Calculated properties

Crystal	Space group	System	measured	Functional	Remark	E$_{form}$ [eV per atom]
tetragonal Cu$_{2}$CdO$_{4}$	I4$_{1}$/a	-	-	SevenNet-0 (machine-learned potential)	-	-0.7
tetragonal Fe$_{5}$Co$_{6}$Pt$_{2}$Ni	P4mm	-	-	DFT (r2SCAN)	doubtful: it includes the strain energy of another functional's geometry	-0.2
ReSTe	P-6m2	-	-	MACE-MPA-0 (machine-learned potential)	doubtful: it includes the strain energy of another functional's geometry	0.0
Al2 Ga1 In1 O6	R3	-	-	MACE-MPA-0+D3(BJ) (machine-learned potential)	-	-2.6
HfZrVN3	P-3m1	P-3m1 order with 0% unlike pairs	-	DFT (PBEsol)	doubtful: it includes the strain energy of another functional's geometry	-1.7
Mn2AlB2 MAB phase	Cmmm	-	-	AM05	doubtful: it includes the strain energy of another functional's geometry	-0.6
orthorhombic LaBiN$_{2}$Br$_{2}$	Pmm2	-	-	PET-OMat-S (machine-learned potential)	doubtful: it includes the strain energy of another functional's geometry	-0.5
orthorhombic PbMg$_{4}$Se$_{5}$	Imm2	-	-	vdW-DF2	doubtful: it includes the strain energy of another functional's geometry	-1.2
monoclinic Ti$_{2}$WNiSi$_{4}$	Pm	-	-	DFT (PBE)	doubtful: it includes the strain energy of another functional's geometry	-0.4
monoclinic HgZnGaP$_{2}$	P2/m	-	-	DFT (PBEsol)	doubtful: it includes the strain energy of another functional's geometry	0.1
orthorhombic ZrVSi$_{2}$	Pmn2$_{1}$	-	-	DFT (PBE)	doubtful: it includes the strain energy of another functional's geometry	-0.6
rhombohedral BaMn$_{2}$HfO$_{6}$	R3	-	-	DFT (PBEsol)	doubtful: it includes the strain energy of another functional's geometry	-2.5
rhombohedral Os$_{2}$CdZn$_{4}$Ga	R-3m	-	-	DFT (PBE)	-	0.3
tetragonal SnBiSbTe$_{4}$	I-4m2	-	-	DFT (r2SCAN)	-	-0.1
InN	P-6m2	-	InN (P63mc): formation enthalpy = -4.8 kcal/mol, or -0.104 eV/atom (298 K)	PET-OMat-S (machine-learned potential)	-	0.6
CsKCr4As4	C2/m	-	-	DFT (PBE)	-	-0.2